Q: What does PET-MAD-S 1.6 (machine-learned potential) give for YScN2 (R-3m) (remark: without LO-TO splitting)?
A: The highest zone-center phonon is 598 cm⁻¹.

Q: What does MACE-MPA-0 (machine-learned potential) give for Hf3Ge4 (Cmcm) (remark: without LO-TO splitting)?
A: The highest zone-center phonon is 227 cm⁻¹.